| Compound | Case | Functional | Remark | Result |
|---|---|---|---|---|
| layered hexagonal Al0.67Sc0.33N co-doped with 2.08 cat% Zn and 2.08 cat% Si, held flat | stress-free, one quasi-random Al30Sc16SiZnN48 cell | r2SCAN | not checked against measurements | lattice constant a 3.434 Å; lattice constant c 4.288 Å |
| rock salt AlN with P on 8.33% of the anion sites | stress-free, Al48P4N44 cell | r2SCAN | not checked against measurements | lattice constant a 4.154 Å |
| (111) BaTiO3/BaSnO3 perovskite SL | 2 and 2 cation planes in turn, stress-free, space group R-3m, pseudocubic axes a ≤ b ≤ c | r²SCAN+rVV10 | not checked against measurements; its symmetry isn't settled | lattice constant a 4.052 Å; lattice constant b 4.052 Å; lattice constant c 4.052 Å; volume per formula unit 66.52 Å³; mean bond angle at the anions that join octahedra 179.9 degrees |
| polar orthorhombic (Pca21) HfO2 with La on 6.25% of the cation sites and compensating vacancies on 1.56% of the O sites, with the dopants filling adjacent cation planes in turn, normal to the polar phase's b axis | stress-free, Hf30La2O63 cell | LDA | not checked against measurements | lattice constant a 5.211 Å; lattice constant b 5.007 Å; lattice constant c 5.038 Å |
| anatase TiO2:Lu,F (1 Lu replacing Ti, 1 F replacing O, 16-formula-unit cell) | lowest arrangement found, stress-free, space group Pmm2, the ideal anatase cell's axes a ≤ b | LDA | not checked against measurements | lattice constant a 3.750 Å; lattice constant b 3.764 Å; lattice constant c 9.622 Å; volume per formula unit 33.95 Å³ |
| wurtzite GaN alloyed with Cr at 16.7% of the cation sites | stress-free, one quasi-random Ga40Cr8N48 cell | PBEsol | not checked against measurements | lattice constant a 3.188 Å; lattice constant c 5.172 Å |
| layered hexagonal GaN co-doped with 25 cat% Ca and 25 cat% Ge, held flat | stress-free, one quasi-random Ga24Ca12Ge12N48 cell | r²SCAN+rVV10 | not checked against measurements | lattice constant a 3.488 Å; lattice constant c 4.662 Å |
| layered hexagonal ZnO co-doped with 16.7 cat% Na and 16.7 cat% In, held flat | stress-free, one quasi-random Zn32Na8In8O48 cell | LDA | not checked against measurements | lattice constant a 3.500 Å; lattice constant c 4.438 Å |
| NaCl-type AlN with 8.33% Ga and 8.33% Gd substitution on the cation sublattice | stress-free, one quasi-random Al40Ga4Gd4N48 cell | r2SCAN | not checked against measurements | lattice constant a 4.168 Å |